crystal, space group, case, functional, remark, result
perovskite-type LaScO3, -, "(001) film, +1% epitaxial strain, P21/m structure", r²SCAN+rVV10, not checked against measurements, fraction of O character at the top of the valence band 0.95; fractional contribution of scandium to the conduction band edge 0.58; fractional contribution of lanthanum to the conduction band edge 0.37
insertion reaction Zn(CH3)2 + SiF2 → Zn(SiF2CH3)(CH3) in the gas phase, -, -, transition-state theory with Eckart tunneling on ωB97M-V//ωB97X-D3(BJ), this method missed its lab check on rates; may be far slower at low pressure, common logarithm of the limiting high-pressure reaction probability per collision at 100 °C -6.2; common logarithm of the limiting high-pressure reaction probability per collision at 200 °C -5.9; common logarithm of the limiting high-pressure reaction probability per collision at 300 °C -5.7; common logarithm of the limiting high-pressure reaction probability per collision at 400 °C -5.5
gas-phase reaction CrO2(OiPr)2 → CrO2(OH)(OiPr) + propene, -, -, transition-state theory on CCSD(T)//PBE0-D3(BJ), not checked against measurements, base-10 logarithm of the high-pressure limiting rate constant (in s⁻¹) at 200 °C -10.8; base-10 logarithm of the high-pressure limiting rate constant (in s⁻¹) at 300 °C -6.5; base-10 logarithm of the high-pressure limiting rate constant (in s⁻¹) at 400 °C -3.4
monoclinic HfO2, -, "N-H pair (N_O–H_i), charge 0, at a 3-fold site of O, C1 symmetry, local vibrational mode: the 2nd highest of 2, a bend or wag of H across its bond to N", r²SCAN, -, isotopic shift in harmonic frequency on replacing the defect's ¹⁴N with ¹⁵N -4.4 cm^-1
adsorbed Cu monomer on W(110) with a quarter monolayer of Cu alloyed into the top layer, -, -, GGA-PBEsol, not checked against measurements; the added element's arrangement is assumed, adatom migration barrier for hopping in the most favorable direction 0.452 eV; energy barrier for the exchange mechanism with a surface atom 0.792 eV
clean Pt(111), -, "one impact of a neutral 14.3 eV Xe atom, incident angle 45° (0° = normal), undeflected path 1.63 Å from one Pt and 1.95 Å from a second, both in the topmost layer, sample at 0 K, frame with the highest force on the projectile", r²SCAN+rVV10 on r²SCAN geometries, "not checked against measurements; one trajectory, not a mean", potential energy relative to the slab at rest and the projectile at infinity 4.64 eV
"SiMe3F adsorbed on Ir(111), with a quarter layer of O in fcc hollows (2×2)", -, "not dissociated, surface concentration 0.98E14 cm-2", r²SCAN+rVV10, -, adsorbate net charge from Bader analysis 0.03 e; adsorbate-induced work function change -1.00 eV
GaInO4Zn, "P2/m, No. 10", "Zn vacancy defect (VZn), Ga and Zn ordered in rows, charge -1, spin 1/2, about Cs symmetry, nucleus: Ga with 5 O at 1.85 to 2.18 Å, 4.46 Å from the atom with the most spin, mean of 2 alike", HSE06, this charge is never the stable one, ⁶⁹Ga quadrupolar coupling constant C_Q 15.2 MHz; asymmetry of the EFG tensor 0.22; net unpaired spin inside the atomic Voronoi polyhedron 0.000 electrons
"a 4-atom Rh cluster on Ru(0001), with a quarter layer of O in hcp hollows (2×2)", -, "lowest form found, unreacted with the surface", r²SCAN+rVV10, "this method missed its lab check; a larger cell may hold a lower, longer shape; rests on an intact structure that is metastable against reacting with the surface; the slab's magnetism may be an artefact", "ΔE per atom relative to bulk metal 1.17 eV; mean adsorption energy per atom relative to free atoms (positive = exothermic) 4.62 eV; E_frag (2 + 2 atoms, fragments adsorbed) 1.03 eV"
splitting of an adsorbed CCCC molecule into 2 C2 adspecies on Rh(211), -, -, optB88-vdW//rev-vdW-DF2, the same calculation in rev-vdW-DF2 missed its lab check, "E_TS − E_IS, with the adsorbed reactant as initial state 0.72 eV"
"aqueous-phase Si–N bond cleavage by H2O, aided by ethylenediamine, in the SiN_x model cluster Si(NHSiH3)3-NH2", -, "explicit solvation by 3 further H2O, 1 mol dm⁻³ etchant, by an associative mechanism", ωB97M-V/SMD//B3LYP-D4, this method missed its lab check, electronic energy of the post-reaction complex with respect to the separated reactants -91.9 kJ/mol
SiCl2CH3* → CH3* + SiCl2* on the Si-terminated (10-11) surface of hexagonal MoSi2, -, -, harmonic transition-state theory on r²SCAN+rVV10//rev-vdW-DF2, the same calculation in rev-vdW-DF2 missed its lab check on barriers, "log10 k_f(200 °C) in s⁻¹ 5.6; log10 k_f(300 °C) in s⁻¹ 6.8; log10 k_f(400 °C) in s⁻¹ 7.6; log10 of the reverse rate coefficient in s⁻¹ per surface site at 300 °C, for unit coverages of the reacting species 2.8"